First-principles data

LDA gives Ge2Sc2Te5 (space group #164) (biaxial ε∥ = -1.2%, (0001) plane) a calculated VBM–CBM gap of 0.35 eV. PBE gives NbSe5Ta (space group #6) a unit-cell parameter a of 5.170 Å, a lattice constant b of 5.011 Å, a c lattice constant of 8.194 Å, a theoretical density of 5.511 g/cc, a ⟨dNN⟩ of 2.517 Å and a cell angle beta (conventional cell) of 108.3 deg. MACE-MPA-0 (machine-learned potential) gives AlN6Sc5 (space group #164) a bulk elastic modulus of 206 GPa. PBE predicts that a 2D form of Mo2SSe3 has a calculated Eg^dir of 1.477 eV. Stillinger-Weber (force field) predicts that Hg5Se4Te (space group #119) (under uniaxial strain of -1% in the [001] direction) has an E_strain of 0.309 meV atom⁻¹ and an axial stress under uniaxial loading (tensile positive) of -0.344 GPa. PET-OMat-S (machine-learned potential) predicts that Na3SbTe4 (space group #221) has a volume per atom of 31.4 Å3/atom. PBEsol predicts that Na2O11Sb4 (space group #167) (biaxial ε∥ = -1%, (10-10) plane) has a volume per atom of 11.9 Å3/atom. r²SCAN gives BrNbP (space group #187) (remark: doubtful) a DOS near EF (about ±0.2 eV) of 0.396 states/eV per atom. PBEsol predicts that Ca2Cl2O (space group #65) has a conduction-band effective mass of 0.87 m₀. PBEsol gives orthorhombic CuSe (biaxial ε∥ = +1.6%, (001) plane) (remark: doubtful) a c lattice constant of 16.65 Å and a perpendicular strain ε⊥ along the (001) normal of -1.013 %. PET-OMat-S (machine-learned potential) gives CGe5Si4Sn2 (space group #156) a Voigt–Reuss–Hill shear modulus of 29.50 GPa, a Young's modulus (Voigt–Reuss–Hill average) of 76.68 GPa, a single-crystal elastic constant C11 of 93.37 GPa, a single-crystal elastic constant C12 of 49.14 GPa, a single-crystal elastic constant C13 of 38.27 GPa and a single-crystal elastic constant C33 of 141.1 GPa. MACE-MPA-0 (machine-learned potential) gives GeHfO3 (space group #221) a volume per atom of 13.8 Å3/atom.